YRhIrGe2 (space group P4/nmm) / r2SCAN / volume: 17.6 Å³ per atom
AlAuNb<sub>4</sub> (space group Cmmm) / r2SCAN / volume: 17.4 Å³ per atom
SrEu(CN2)Cl2 (space group Cm) / r2SCAN / volume: 20.9 Å³ per atom
Mn<sub>3</sub>ClF<sub>5</sub> (space group Cmmm) / r2SCAN+U / volume: 14.4 Å³ per atom
ZrMg<sub>6</sub>Y (space group P4/mmm) / r2SCAN / volume: 23.7 Å³ per atom
Zn<sub>9</sub>Cu<sub>2</sub>Sc<sub>3</sub> (space group Immm) / r2SCAN / volume: 15.6 Å³ per atom
Re<sub>3</sub>Te<sub>4</sub>Cl (space group P-1) / r2SCAN+rVV10 / volume: 25.4 Å³ per atom
Ag3In3SnS8 (space group R-3m) / r2SCAN / volume: 21.1 Å³ per atom